Calculated properties

Calculations on a W atom (in Cl4W; bonded to 4 Cl, and to O of the surface) of the adsorbed product of the step O-H* + WCl5 → O-WCl4* + HCl on hydroxylated α-Al2O3(0001) termination with 15.3 μ-OH/nm² (coverage 0.73 per nm²) with r²SCAN+rVV10 (remark: the product may have lower forms) yield a smallest bond length d(W–Cl) of 2.29 angstrom, a largest bond length d(W–Cl) of 2.37 angstrom, an adsorbate–surface W–O bond length of 1.72 angstrom and a z − z(top heavy atom of the adsorbate-free surface) of 2.4 angstrom. Calculations on a W atom (in Cl4W; bonded to 4 Cl, and to Si and Ni of the surface) of reacted WCl5 (split into Cl4W (on Ni and Si) and Cl (on Si)) on clean (010)-oriented NiSi surface (Pnma convention, b shorter than a and c) (coverage 0.89 per nm²) with r²SCAN+rVV10 (remark: the thin slab distorts; the surface is metastable, as it has a lower form; other products may be lower) yield a smallest bond length d(W–Cl) of 2.27 angstrom, a largest bond length d(W–Cl) of 2.61 angstrom, an adsorbate–surface W–Si bond length of 2.40 angstrom, an adsorbate–surface W–Ni bond length of 2.83 angstrom and a z − z(top heavy atom of the adsorbate-free surface) of 2.4 angstrom.